First-principles data

* HfTiN2 in #166: DFT-r2SCAN phonon energy below which half of the resistivity at 77 K lies 18 meV
* B2 ScRu: DFT-r2SCAN phonon energy below which half of the resistivity at 77 K lies 16 meV
* Pd2AgBi in #225: DFT-r2SCAN phonon energy below which half of the resistivity at 77 K lies 5.0 meV
* YMg2Pd5 in #139: DFT-r2SCAN phonon energy below which half of the resistivity at 77 K lies 12 meV